Formula & Space group & Case & Functional & Remark & Result \\
\hline
thermal ALD of Al3Ti on Al-terminated Al3Ti(110) from Ti(N(CH3)2)4, then AlCl3, then H2 & - & doses: 10 Pa for 2 s then 100 Pa for 10 s then 100 Pa for 10 s, with 5 s purges & a mean-field microkinetic model on optB88-vdW//rev-vdW-DF2 (worse than guessing on published processes) & this model missed its lab check; the model has no sink for the precursor's carbon, so any that stays limits growth; saturation is unsure, as dense layers rebuild the surface; etching, with solid TiC favoured; that may be false, as this functional puts deposition too far uphill; the amount may depend on the film's assumed reach & net Al loading per cycle at T = 300 °C -7.9 atoms/nm²; net Ti loading per cycle at T = 300 °C -2.6 atoms/nm² \\
IrAl & Pm-3m & free-standing 0.64 nm thick (110) film, 3 atomic layers, with 7.9 F atoms/nm² adsorbed in an ordered layer on the top face, 300 K, current along [1-10] & PBEsol on rescaled r²SCAN geometries & not checked against measurements & ballistic Landauer conductance per unit width at μ − EF = -0.2 eV 4.82 G₀/nm; ballistic Landauer conductance per unit width at μ − EF = -0.1 eV 4.40 G₀/nm; ballistic Landauer conductance per unit width at μ − EF = +0.1 eV 3.04 G₀/nm; ballistic Landauer conductance per unit width at μ − EF = +0.2 eV 2.81 G₀/nm \\
CH3OH_ads on molybdenum (321) & - & - & detailed balance with unit sticking on RPBE//rev-vdW-DF2 & the same calculation in rev-vdW-DF2 missed its lab check on binding energies & log₁₀ of the desorption rate coefficient in s⁻¹ at 200 °C 12.0; log₁₀ of the desorption rate coefficient in s⁻¹ at 300 °C 12.7; log₁₀ of the desorption rate coefficient in s⁻¹ at 400 °C 13.2 \\
Si nitride Si-N bond cleavage by F⁻ (Si(NH2)2(OH)-NHSiH3 cluster, water as solvent) & - & 3 further explicit waters, etchant at 1 mol/L, associative path & ωB97M-V/SMD//B3LYP-D4 & this method missed its lab check & electronic energy of the exit-channel complex relative to the separated-reactant asymptote -57.7 kJ/mol \\
2,3-dimethyl-1,3-butadiene adsorbed on bare Cu(111) & - & coverage 1.14 per nm², intact & rev-vdW-DF2 & - & shortest C-Cu bond length between adsorbate and surface 2.18 Å \\
Mo self-diffusion along the coincidence interface of Mo(110) with Ru(0001) & - & matched at 15:16 surface cells, rotated by 24.7°, Ru strained by 3% and 0.9% & RPBE & the same calculation in r2SCAN missed its lab check; an idealized interface & formation energy of a Mo vacancy, E_f^vac 1.75 eV \\
gas-phase reaction SeH(iPr) → SeH + iPr & - & - & PBE0-D3(BJ) & - & ΔH_diss(298 K) of the bond 247.8 kJ/mol; ΔrS(298 K, 1 bar) 159 J/(mol K) \\
substrate-free ZrO2 film with a thickness of 6 cation layers, cut parallel to the (001) plane of the polar Pca21 crystal & - & polar axis c, with 1 × (O added as a peroxide) on each face per 27 Å² cell, faces named by its polarization as cut & HSE06 on r²SCAN+rVV10 geometries & not checked against measurements; the film left that phase as it relaxed, and what it became depends on the search & surface excess energy per unit area relative to the parent crystal and gaseous O2 at 0 K, averaged over both sides 1.493 J/m^2; relative energy (references: bulk monoclinic P21/c and free O2, 0 K) 477.3 meV per cation; vacuum level (VL) offset of the +P face with respect to the −P face -0.13 eV \\